Simulation summary

* tetragonal BaAuGe$_3$ (space group I4mm, No. 107): MACE-MPA-0 (machine-learned potential) bulk modulus B$_0$ 61 GPa
* Al4As3Sb (space group R3m), +1% uniaxial strain along [0001]: DFT-PBEsol cell volume per atom 24.6 A^3/atom
* hexagonal VFeCo$_6$ (space group P-6m2, No. 187): DFT-PBEsol (remark: doubtful) formation energy per atom -0.04 eV/atom
* cubic Nb$_2$MoNi (space group Fm-3m, No. 225), on the lattice of Nb2MoRu: DFT-r2SCAN (remark: doubtful: the cells may be in different spin or electronic states, so their differences needn't come from the stated change) near-Fermi-level density of states (DOS, window half-width ≈ 0.2 eV) 1.087 states/eV per atom, average band velocity magnitude at E$_F$ 3.038 10⁵ m/s, G$_{VRH}$ 58.99 GPa, E$_{VRH}$ 158.3 GPa, elastic constant C$_{11}$ 235.4 GPa, elastic constant C$_{12}$ 133.1 GPa
* orthorhombic Au$_8$In$_2$SnPbSb$_4$ (space group Cmmm, No. 65), +4.5% shear strain between [100] and [010]: DFT-r2SCAN mean nearest-neighbour (NN) spacing 2.825 Å, shortest bond length from In to its first coordination sphere 2.779 Å, maximum first-shell bond length around indium 2.869 Å
* cubic Na$_3$SbSe$_4$, at 4.5 GPa: DFT-PBEsol (remark: doubtful) static ε$_r$ 12.3
* monoclinic ZrTeFI (space group Pm, No. 6): r2SCAN+D3(BJ) calculated band-gap energy 1.01 eV
* trigonal Hf$_2$VS$_2$Se$_4$ (space group P-3m1, No. 164), -1.6% uniaxial strain along [0001]: r2SCAN+rVV10 near-Fermi-level density of states (DOS, window half-width ≈ 0.2 eV) 0.249 states/eV per atom, spin polarization around the Fermi energy 76.16 %, maximum local spin moment 1.440 μB, E$_{strained}$ − E$_{unstrained}$ 0.706 meV/atom, axial stress under uniaxial loading (tensile positive) -0.610 GPa
* C12H8AuN5O3 (space group C2, No. 5): DFT-PBEsol directional harmonic mean hole mass ⟨1/m$_h$*⟩⁻¹ 6.329 m_0
* PbS (space group Amm2): DFT-r2SCAN calculated band-gap energy 0.29 eV; vs measured: PbS (phase not stated): band gap 0.41 eV (bulk value)
* Zr2V6SiGe3 (space group C2): DFT-r2SCAN (remark: doubtful: it includes the strain energy of another functional's geometry) formation energy per atom -0.33 eV/atom
* Fe3Co4Ni5 (space group P4/mmm): EAM (force field) G$_{VRH}$ 61.43 GPa, E$_{VRH}$ 163.4 GPa, elastic constant C$_{11}$ 194.6 GPa, elastic constant C$_{12}$ 143.8 GPa, elastic constant C$_{13}$ 142.7 GPa, elastic constant C$_{33}$ 194.7 GPa
* cubic Cs$_3$SO$_4$Cl (space group P-43m, No. 215): SevenNet-l3i5 (machine-learned potential) bulk modulus B$_0$ 31 GPa
* Rh5Cu2 (space group Immm): PET-OMat-S (machine-learned potential) G$_{VRH}$ 93.20 GPa, E$_{VRH}$ 244.0 GPa, Hill-averaged Poisson ratio 0.309, longitudinal sound velocity v$_l$ (polycrystalline) 5.469 km/s, polycrystalline shear wave velocity 2.877 km/s, θ$_D$ from the mean sound velocity 402.1 K
* Ta4RuCo7 (space group P2/m): SevenNet-0 (machine-learned potential) (remark: without LO-TO splitting) highest optical phonon frequency at Γ 279 cm⁻¹
* Cr2NiAu (space group P4/mmm), +1.2% uniaxial strain along [110]: DFT-HSE06 calculated band-gap energy 0.00 eV